Simulation summary

| Formula | Case | Functional | Remark | ΔE_B(In 1s, initial state) with respect to the pristine-film In average [eV] | Change in the atom's initial-state In 1s binding energy on introducing the defect [eV] |
|---|---|---|---|---|---|
| In-Ga-Zn oxide (amorphous, 4:1:1 metal atomic ratio) | In atom (bonded to 7 O; to 6 O without the defect; 3.94 Å from the defect) at interstitial H (charge -1; as H on metal; nearest metals Zn at 1.7 Å, In at 1.9 Å, In at 3.1 Å, Zn at 3.2 Å and In at 3.2 Å) | r2SCAN | not checked against measurements; a learned potential made the glass; usually not the lowest form at this charge; without the cell's charged background, about 0.2 eV higher per unit of positive charge; with the core hole its sign may differ | 0.07 | 0.12 |
| amorphous In-Ga-Zn oxide (In:Ga:Zn = 3:2:1) | In atom (bonded to 5 O; 2.67 Å from the defect) at an O vacancy (charge +2; the missing O was bonded to 4 In; nearest metals In at 2.4 Å, In at 2.4 Å, In at 2.6 Å, In at 2.7 Å and Ga at 3.3 Å) | r2SCAN | not checked against measurements; a learned potential made the glass; includes a lasting rearrangement of the glass; without the cell's charged background, about 0.2 eV higher per unit of positive charge; with the core hole its sign may differ | -0.04 | 0.01 |
| amorphous In-Zn oxide (In:Zn = 1:2) | In atom (bonded to 6 O; 3.67 Å from the defect) at an O vacancy holding one H (charge +1; as H on metal; the missing O was bonded to 1 In and 3 Zn; nearest metals Zn at 1.7 Å, In at 1.9 Å, Zn at 2.2 Å, Zn at 2.7 Å and In at 3.3 Å) | r2SCAN | not checked against measurements; a learned potential made the glass; without the cell's charged background, about 0.2 eV higher per unit of positive charge; with the core hole its sign may differ | -0.32 | -0.12 |
| amorphous In-Ga oxide (In:Ga = 1:2) | In atom (bonded to 5 O; 3.80 Å from the defect) at an O vacancy (charge +2; the missing O was bonded to 1 In and 2 Ga; nearest metals Ga at 2.4 Å, In at 2.5 Å, Ga at 2.5 Å, In at 3.1 Å and Ga at 3.6 Å) | r2SCAN | not checked against measurements; a learned potential made the glass; includes a lasting rearrangement of the glass; without the cell's charged background, about 0.2 eV higher per unit of positive charge; with the core hole its sign may differ | 0.12 | 0.19 |
| amorphous indium gallium oxide with an atomic In:Ga ratio of 1:1 | In atom (bonded to 5 O; 3.58 Å from the defect) at an O vacancy holding two H (charge +2; as one H on metal and a hydroxyl; the missing O was bonded to 3 Ga; nearest metals Ga at 1.9 Å, Ga at 2.0 Å, Ga at 2.4 Å, In at 3.3 Å and Ga at 3.3 Å) | r2SCAN | not checked against measurements; a learned potential made the glass; without the cell's charged background, about 0.2 eV higher per unit of positive charge; with the core hole its sign may differ | -0.05 | 0.05 |
| amorphous indium zinc oxide with an atomic In:Zn ratio of 1:3 | In atom (bonded to 5 O; 2.87 Å from the defect) at interstitial H (charge -1; as a hydroxyl; nearest metals Zn at 2.5 Å, Zn at 2.6 Å, Zn at 2.7 Å, Zn at 2.7 Å and In at 2.9 Å) | r2SCAN | not checked against measurements; a learned potential made the glass; it may ionize in a larger cell; metals trap two of the electrons, and in HSE06 such forms are almost never as stable as charge +1; includes a lasting rearrangement of the glass; without the cell's charged background, about 0.2 eV higher per unit of positive charge; with the core hole its sign may differ | 0.07 | 0.00 |
| underdense amorphous InGaZnO4 of density 5.24 g/cm³ | In atom (bonded to 5 O; to 6 O without the defect; 2.87 Å from the defect) at an O vacancy with one H 3.9 Å away (charge -1; as H on metal; the missing O was bonded to 2 In and 1 Ga; the metals nearest to the vacant site are In at 1.6 Å, In at 2.0 Å, In at 2.9 Å, In at 3.5 Å and Ga at 3.5 Å) | r2SCAN | not checked against measurements; a learned potential made the glass; metals trap two of the electrons, and in HSE06 such forms are almost never as stable as charge +1; without the cell's charged background, about 0.2 eV higher per unit of positive charge; with the core hole its sign may differ | 0.56 | 0.55 |
| amorphous In2O3 | In atom (bonded to 5 O; 3.09 Å from the defect) at interstitial H (charge -1; as H on metal; nearest metals In at 1.8 Å, In at 2.0 Å, In at 3.1 Å, In at 3.2 Å and In at 3.2 Å) | r2SCAN | not checked against measurements; a learned potential made the glass; usually not the lowest form at this charge; without the cell's charged background, about 0.2 eV higher per unit of positive charge; with the core hole its sign may differ | 0.04 | 0.10 |
| amorphous indium zinc oxide with an atomic In:Zn ratio of 2:1 | In atom (bonded to 5 O; 3.65 Å from the defect) at an O vacancy holding one H (charge -1; as H on metal; the missing O was bonded to 3 In and 1 Zn; nearest metals In at 1.9 Å, In at 2.1 Å, In at 2.6 Å, Zn at 2.7 Å and In at 2.9 Å) | r2SCAN | not checked against measurements; a learned potential made the glass; it may ionize in a larger cell; metals trap two of the electrons, and in HSE06 such forms are almost never as stable as charge +1; without the cell's charged background, about 0.2 eV higher per unit of positive charge; with the core hole its sign may differ | 0.05 | 0.04 |
| amorphous In-Ga-Zn oxide (In:Ga:Zn = 2:1:3) | In atom (neighbours O at 2.10, 2.12, 2.20 and 2.28 Å; H at 1.79 Å; nearest metal Ga at 3.15 Å; 1.79 Å from the defect) at an O vacancy holding one H (charge -1; as H on metal; the missing O was bonded to 2 In and 2 Zn; nearest metals Zn at 1.7 Å, In at 1.8 Å, Zn at 2.0 Å, In at 2.4 Å and In at 3.5 Å) | r2SCAN | not checked against measurements; a learned potential made the glass; it may ionize in a larger cell; metals trap two of the electrons, and in HSE06 such forms are almost never as stable as charge +1; without the cell's charged background, about 0.2 eV higher per unit of positive charge; with the core hole its sign may differ | 0.10 | 0.03 |
| In-Ga-Zn oxide (amorphous, 10:1:1 metal atomic ratio) | In atom (bonded to 5 O; 3.54 Å from the defect) (the lower in shift of 2 such) at an O vacancy (charge 0; the missing O was bonded to 3 In and 1 Ga; nearest metals Ga at 1.7 Å, In at 1.9 Å, In at 2.4 Å, In at 2.9 Å and In at 3.5 Å) | r2SCAN | not checked against measurements; a learned potential made the glass; with the core hole its sign may differ | -0.10 | -0.03 |
| amorphous indium gallium oxide with an atomic In:Ga ratio of 2:1 | In atom (bonded to 5 O; 2.66 Å from the defect) at an O vacancy with one H 4.4 Å away (charge +1; as H on metal; the missing O was bonded to 1 In and 2 Ga; the metals nearest to the vacant site are Ga at 2.1 Å, Ga at 2.5 Å, In at 2.7 Å, In at 3.1 Å and Ga at 3.2 Å) | r2SCAN | not checked against measurements; a learned potential made the glass; without the cell's charged background, about 0.2 eV higher per unit of positive charge; with the core hole its sign may differ | 0.35 | 0.04 |
| amorphous indium zinc oxide with an atomic In:Zn ratio of 5:1 | In atom (bonded to 5 O; 2.68 Å from the defect) at interstitial H (charge +1; as a hydroxyl; nearest metals In at 2.6 Å, In at 2.7 Å, In at 2.7 Å, In at 2.8 Å and In at 2.8 Å) | r2SCAN | not checked against measurements; a learned potential made the glass; without the cell's charged background, about 0.2 eV higher per unit of positive charge; with the core hole its sign may differ | -0.19 | 0.25 |
| In-Ga-Zn oxide (amorphous, 1:1:2 metal atomic ratio) | In atom (bonded to 6 O; 2.97 Å from the defect) at interstitial H (charge +1; as a hydroxyl; nearest metals Zn at 2.4 Å, Zn at 2.6 Å, Zn at 2.8 Å, Ga at 2.9 Å and In at 3.0 Å) | r2SCAN | not checked against measurements; a learned potential made the glass; includes a lasting rearrangement of the glass; without the cell's charged background, about 0.2 eV higher per unit of positive charge; with the core hole its sign may differ | -0.11 | 0.46 |
| amorphous indium gallium oxide with an atomic In:Ga ratio of 3:1 | In atom (bonded to 6 O; 3.70 Å from the defect) at an O vacancy holding one H (charge +1; as H on metal; the missing O was bonded to 3 In and 1 Ga; nearest metals In at 2.1 Å, Ga at 2.2 Å, In at 2.2 Å, In at 2.5 Å and In at 3.4 Å) | r2SCAN | not checked against measurements; a learned potential made the glass; without the cell's charged background, about 0.2 eV higher per unit of positive charge; with the core hole its sign may differ | 0.25 | 0.22 |
| amorphous In-Ga-Zn oxide (In:Ga:Zn = 4:2:3) | In atom (neighbours O at 2.05, 2.06, 2.07, 2.09 and 2.52 Å; nearest metal Zn at 3.18 Å; 2.58 Å from the defect) at interstitial H (charge +1; as a hydroxyl; nearest metals In at 2.6 Å, In at 2.7 Å, In at 2.8 Å, In at 2.9 Å and Ga at 3.1 Å) | r2SCAN | not checked against measurements; a learned potential made the glass; without the cell's charged background, about 0.2 eV higher per unit of positive charge; with the core hole its sign may differ | 0.21 | 0.42 |